First-principles data

Within r²SCAN, Au₄YLa [P4/mmm] is found to have an imaginary part of the interband dielectric function at 0.5 eV of 26, an imaginary part of the interband dielectric function at 0.75 eV of 18, an imaginary part of the interband dielectric function at 1 eV of 19, an imaginary part of the interband dielectric function at 1.25 eV of 24, an imaginary part of the interband dielectric function at 1.5 eV of 21 and an imaginary part of the interband dielectric function at 2 eV of 14.
HfIrAl [Pnma] was studied in r²SCAN, where its imaginary part of the interband dielectric function at 0.5 eV equals 32, its imaginary part of the interband dielectric function at 0.75 eV equals 45, its imaginary part of the interband dielectric function at 1 eV equals 44, its imaginary part of the interband dielectric function at 1.25 eV equals 31, its imaginary part of the interband dielectric function at 1.5 eV equals 24 and its imaginary part of the interband dielectric function at 2 eV equals 19.
ZrHfCSe [P3̄m1] was studied in r²SCAN, where its imaginary part of the interband dielectric function at 3 eV equals 7.7 and its imaginary part of the interband dielectric function at 5 eV equals 10.
Within r²SCAN, GaCo₂Y [R3̄m] is found to have an imaginary part of the interband dielectric function at 3 eV of 8.1 and an imaginary part of the interband dielectric function at 5 eV of 6.8.
Ga₄PdRhY₂ [Amm2] was studied in r²SCAN, where its imaginary part of the interband dielectric function at 0.5 eV equals 47, its imaginary part of the interband dielectric function at 0.75 eV equals 30, its imaginary part of the interband dielectric function at 1 eV equals 19, its imaginary part of the interband dielectric function at 1.25 eV equals 21, its imaginary part of the interband dielectric function at 1.5 eV equals 24 and its imaginary part of the interband dielectric function at 2 eV equals 17.
Within r²SCAN, Zn₃Ir₂Ca [Cmcm] is found to have an imaginary part of the interband dielectric function at 0.5 eV of 78, an imaginary part of the interband dielectric function at 0.75 eV of 37, an imaginary part of the interband dielectric function at 1 eV of 20, an imaginary part of the interband dielectric function at 1.25 eV of 14, an imaginary part of the interband dielectric function at 1.5 eV of 13 and an imaginary part of the interband dielectric function at 2 eV of 12.
Within r²SCAN, TiNb7 [I4/mmm] is found to have an imaginary part of the interband dielectric function at 3 eV of 18 and an imaginary part of the interband dielectric function at 5 eV of 17.
Within r²SCAN, YCr2Si2 [I4/mmm] is found to have an imaginary part of the interband dielectric function at 3 eV of 18 and an imaginary part of the interband dielectric function at 5 eV of 7.4.
Within r²SCAN, AlCu₃Ba₂Ge₄ [P4̄m2] is found to have an imaginary part of the interband dielectric function at 3 eV of 15 and an imaginary part of the interband dielectric function at 5 eV of 7.6.
Within r²SCAN, AlZr₂Ge [P2₁/m] is found to have an imaginary part of the interband dielectric function at 3 eV of 14 and an imaginary part of the interband dielectric function at 5 eV of 10.
Within r²SCAN, Ti2AuGa3 [Imm2] is found to have an imaginary part of the interband dielectric function at 0.5 eV of 62, an imaginary part of the interband dielectric function at 0.75 eV of 51, an imaginary part of the interband dielectric function at 1 eV of 39, an imaginary part of the interband dielectric function at 1.25 eV of 30, an imaginary part of the interband dielectric function at 1.5 eV of 23 and an imaginary part of the interband dielectric function at 2 eV of 18.
AgGe₂SiP₄ [Fmm2] was studied in r²SCAN, where its imaginary part of the interband dielectric function at 3 eV equals 12 and its imaginary part of the interband dielectric function at 5 eV equals 13.